Task: estimate the DFT (r2SCAN) result for a neutral indium vacancy in La10In3Sb3 in P-62m, No. 189 (simulation box of 32 atoms).
Answer: average displacement of first-nearest-neighbor atoms away from the defect site 0.024 angstrom and largest atomic shift in the host crystal 0.109 angstrom

Task: estimate the DFT (PBEsol) result for a neutral iron vacancy in FeIr2 in P2_1/m, No. 11 (simulation box of 24 atoms).
Answer: average displacement of first-nearest-neighbor atoms away from the defect site -0.011 angstrom and largest atomic shift in the host crystal 0.040 angstrom

Q: What does DFT (r2SCAN) give for a neutral Cd vacancy (site 3 of 3) in MgCd3Te4 in Pm (32-atom cell)?
A: The average displacement of first-nearest-neighbor atoms away from the defect site is -0.196 angstrom and the largest atomic shift in the host crystal is 0.240 angstrom.

Task: estimate the hybrid DFT (HSE06) result for a neutral tellurium vacancy (next to 4 Zn) in HgZn3STe3 in Amm2, No. 38 (simulation box of 32 atoms).
Answer: average displacement of first-nearest-neighbor atoms away from the defect site -0.120 angstrom and largest atomic shift in the host crystal 1.356 angstrom

Task: estimate the DFT (PBEsol) result for neutral tellurium on the silver site (site 2 of 5) in Ag7Te3Se in Cm, No. 8 (simulation box of 33 atoms).
Answer: average displacement of first-nearest-neighbor atoms away from the defect site 0.171 angstrom and largest atomic shift in the host crystal 0.907 angstrom

Q: What does DFT (r2SCAN) give for a neutral cobalt vacancy (next to 6 Co, 3 Ni and 3 Pd) in Co3PdNi2 in P-6m2, No. 187 (simulation box of 54 atoms)?
A: The average displacement of first-nearest-neighbor atoms away from the defect site is -0.027 angstrom and the largest atomic shift in the host crystal is 0.041 angstrom.

Task: estimate the DFT (r2SCAN) result for a neutral Ag-on-Sc antisite (next to 6 Ag, 4 Mg and 4 Sc) in Mg2Sc3Ag3 in P-1 (32-atom cell).
Answer: average displacement of first-nearest-neighbor atoms away from the defect site -0.006 angstrom and largest atomic shift in the host crystal 0.149 angstrom

Task: estimate the DFT (r2SCAN) result for a neutral palladium vacancy in Mg2Pd in I4_1/amd, No. 141 (simulation box of 48 atoms).
Answer: average displacement of first-nearest-neighbor atoms away from the defect site 0.018 angstrom and largest atomic shift in the host crystal 0.212 angstrom